Computed values

Task: estimate the ωB97M-V//r²SCAN+rVV10 result for the reaction O-H* + LaCp3 → O-La(C5H5)2* + CpH (first ligand exchange) on hydroxylated hexagonal La2O3(0001), with 10.0 OH per nm² (1.20 nm² cell) (remark: r2SCAN+rVV10 missed its lab check on barriers; a barrierless path may exist; a higher saddle may lie on the way).
Answer: surface reaction barrier from the adsorbed reactant, E_act 0.96 eV, apparent barrier referenced to separated reactants -1.21 eV, ΔE‡_rev (adsorbed products) 0.36 eV and overall kinetic barrier for reaction and desorption (largest cumulative climb between any state and a later one) 1.31 eV

Task: estimate the r²SCAN+rVV10 result for the etch step (*N)SiF3 + H2O(g) → *NH + SiF3(OH)(g) (H2O breaking the last Si-N back bond; once the site has reacted with 2 HF; the site also has a dative bond to *NH2) on (10-10) face of beta-Si3N4 carrying 4.5 NH2 and 4.5 NH groups per square nanometer (computational cell spanning 1.32 nm² in the surface plane).
Answer: length of the new nitrogen–hydrogen bond in the reaction product 1.02 Å

Q: What does HSE06-D3(BJ)//r²SCAN+rVV10 give for the reaction Si-H* + Zr(MeCp)2Me(OMe) → Si-Zr(MeCp)2(OMe)* + CH4 (ligand exchange on a hydrogen-ended surface) on Si(100)-(2×1), with one H on each dimer atom (1.18 nm² cell) (remark: its k-points omit Γ, so the gap may be too wide)?
A: The theoretical initial band gap E_g of the thin slab with its surface states is 2.12 eV, the vacuum-aligned highest occupied eigenvalue of the initial slab is -5.50 eV, the E_LUMO − E_vac of the slab before reaction is -3.38 eV, the theoretical thin-slab band gap including surface states after the reaction and removal of any gaseous product is 2.10 eV, the vacuum-referenced highest occupied level of the reacted slab once any volatile product has desorbed is -4.26 eV and the energy of the slab's lowest unoccupied state relative to the vacuum level after reaction and removal of any gas-phase product is -2.16 eV.

Q: What does r²SCAN+rVV10 give for a short-circuited Ru(0001)/ZrO2(111)/Ru(0001) capacitor with a polar Pca2_1 film (6 cation planes thick, hcp Ru strained to fit the film, abrupt single-domain model, polarization counted from cubic fluorite, with 1/2 O removed and 1/2 F added for each outermost cation at its top interface, polarized away from the top interface, at the interface that the polarization points toward) (remark: not checked against measurements)?
A: The N_contacts/A for O(film)–Ru(electrode) is 6.6 per nm², the d_min(O_film–Ru_electrode) is 2.03 Å, the interatomic distance averaged over O(film)···Ru(electrode) contacts is 2.08 Å, the N_contacts/A for Zr(film)–Ru(electrode) is 30.6 per nm², the d_min(Zr_film–Ru_electrode) is 2.96 Å and the interatomic distance averaged over Zr(film)···Ru(electrode) contacts is 3.35 Å.

Task: estimate the rev-vdW-DF2 result for an ordered monolayer of the carboxylic acid C19H38O2 (R-COOH → RCOO* + H*, R = octadecyl, H* on a surface anion) on bare tetragonal SrTiO3(001), SrO-ended (1-molecule cell, 3.3 molecules/nm²) (remark: this kind of calculation missed its lab check; such tilts were far too large).
Answer: tilt angle of the tails relative to the surface normal 54 °

Q: What does ωB97M-V/SMD//B3LYP-D4 give for the aqueous cleavage of the Zr-O bond of Zr(OSiH3)2(OH)-OSiH3 (a cluster model of a silicate of Zr) by HCl (3 further explicit waters, etchant at 1 mol/L, its parts already together, a path on which the metal first binds the new group) (remark: this method missed its lab check; B3LYP-D4 and ωB97M-V disagree, so the saddle may be misplaced; the metal has fewer neighbors than in many solids, so may react far more easily than its film; the metal may hold too few waters; ωB97M-V's barriers on metals are below measured ones; forms with a further bridge, which can be much lower, were left out)?
A: The Gibbs free energy barrier at 25 °C (largest rise from the reactants or any preceding minimum) is 52.6 kJ/mol and the log10(k_Eyring/s⁻¹) per bond at 25 °C with 1 mol/L pre-associated etchant is 3.6.

Task: estimate the RPBE result for bismuth at a substitutional site adjacent to silicon at a substitutional site in diamond-cubic Ge (trigonal C_3v center with net charge +1, cell parameters taken from experiment).
Answer: mean Si–Ge distance over 3 neighbors of the defect Si atom in a 64-site cell with one k-point 2.383 Å

Q: What does r²SCAN give for a Ga atom (bonded to 4 O; 2.66 Å from the defect) at an O vacancy holding two H (charge 0; as two H on metals; the missing O was bonded to 3 Ga; nearest metals Ga at 1.9 Å, Ga at 1.9 Å, Ga at 2.1 Å, Ga at 3.1 Å and Ga at 3.6 Å) in In-Ga-O in the amorphous phase (In:Ga at. ratio 1:5) (remark: not checked against measurements; a learned potential made the glass; with the core hole its sign may differ)?
A: The ΔE_B(Ga 1s, initial state) with respect to the pristine-film Ga average is 0.43 eV and the initial-state Ga 1s core-level binding energy shift relative to the same atom in the defect-free structure is 0.08 eV.

Q: What does r²SCAN give for an H atom (neighbours Zn at 1.82 Å (which has 3 O), In at 1.96 Å (4 O), Zn at 2.00 Å (3 O); nearest O at 2.63 and 2.84 Å) at interstitial H (charge -1; as H on metal; nearest metals Zn at 1.8 Å, In at 2.0 Å, Zn at 2.0 Å, Ga at 3.1 Å and Zn at 3.6 Å) in amorphous indium gallium zinc oxide with an atomic ratio of In:Ga:Zn = 1:3:2 (remark: such values missed their lab check, which had only other elements; a learned potential made the glass; usually not the lowest form at this charge; includes a lasting rearrangement of the glass; the sign means little, as η is near 1)?
A: The ²H C_Q is 0.036 MHz and the EFG asymmetry parameter η is 0.92.

Task: estimate the r²SCAN result for a Zn atom (bonded to 4 O; 2.62 Å from the defect) at an O vacancy with one H 3.3 Å away (charge -1; as H on metal; the missing O was bonded to 2 In and 2 Zn; the metals nearest to the vacant site are In at 1.6 Å, Zn at 1.8 Å, Zn at 2.0 Å, Zn at 2.3 Å and Zn at 3.6 Å) in amorphous indium gallium zinc oxide with an atomic ratio of In:Ga:Zn = 5:1:6 (remark: not checked against measurements; a learned potential made the glass; it may ionize in a larger cell; metals trap two of the electrons, and in HSE06 such forms are almost never as stable as charge +1; without the cell's charged background, about 0.2 eV higher per unit of positive charge; with the core hole its sign may differ).
Answer: ΔE_B(Zn 1s, initial state) with respect to the pristine-film Zn average -0.16 eV and initial-state Zn 1s core-level binding energy shift relative to the same atom in the defect-free structure -0.13 eV

Q: What does HSE06-D3(BJ)//r²SCAN+rVV10 give for the reaction O-Ta(NMe2)4* + NH2 → O-Ta(NMe2)3(NMeCH2)* + NH3 (hydrogen abstraction by a radical; following O-H* + Ta(NMe2)5 → O-Ta(NMe2)4* + HNMe2; the grafted Ta is bonded to one O of the surface) on hydroxylated α-cristobalite SiO2(101) (single silanols, 4.9 OH/nm²) (calculated in a cell of 1.63 square nanometers) (remark: not checked against measurements)?
A: The E(separated products) − E(separated reactants) is -0.96 eV, the energy of the adsorbed products relative to the separated reactants, prior to desorption is -1.08 eV and the gaseous product desorption energy is 0.11 eV.

Task: estimate the r²SCAN result for Au on Al's site in YAl3N4 [Cm] (an ordered alloy, on the 2a site with 4 N neighbours at a mean 1.96 Å) (remark: the spin is unsure).
Answer: unpaired-electron count n_unp at a net charge of +4 0.0, unpaired-electron count n_unp at a net charge of +3 1, unpaired-electron count n_unp at a net charge of -1 1, unpaired-electron count n_unp at a net charge of -2 0.0, local magnetic moment on the Au atom in charge state +3, within its PAW sphere 0.03 μ_B and local magnetic moment on the Au atom in charge state -1, within its PAW sphere 0.20 μ_B

Task: estimate the HSE06 (relaxed in HSE06) result for Cl_i in a-Ga-Zn-O (Ga:Zn = 1:1) (remark: a learned potential made the glass; not checked against measurements; a lower hop is often missed; one hop doesn't show how mobile it is).
Answer: σ over sites of the minimum single-hop migration barrier, Cl at q = -1 0.67 eV

Task: estimate the rev-vdW-DF2 result for the reaction Si3H8* → SiH3SiH2* + SiH3* on Si-terminated MnP-type RhSi(011) (axes b < a < c) precovered with 4.4 PF3 per nm² (1.58 nm² cell) (remark: this method missed its lab check on clean surfaces' barriers; it may split as it lands; only an estimate, as no saddle converged).
Answer: activation energy from the adsorbed reactant 0.65 eV

Q: What does harmonic transition-state theory on RPBE//rev-vdW-DF2 give for the surface reaction SiH2I_ads → SiH2_ads + I_ads on CoSi2(110), Co/Si termination?
A: The decadic logarithm of the forward rate coefficient in s⁻¹ at 200 °C is 11.2, the decadic logarithm of the forward rate coefficient in s⁻¹ at 300 °C is 11.4, the decadic logarithm of the forward rate coefficient in s⁻¹ at 400 °C is 11.6 and the log10 of the reverse rate coefficient in s⁻¹ per surface site at 300 °C, for unit coverages of the reacting species is 9.6.

Q: What does r²SCAN with HSE06 band edges give for barium on the aluminum site in MgAl2O4 spinel (under the most favourable growth conditions for the dopant, Δμ_Ba = -5.34 eV and Δμ_Al = -6.77 eV relative to the elemental phases) (remark: not converged with the cell's size; not checked against measurements)?
A: The formation energy (charge -1, Fermi level at VBM) is 9.35 eV, the formation energy (charge -2, Fermi level at VBM) is 17.28 eV and the formation energy with the Fermi level at midgap is 5.76 eV.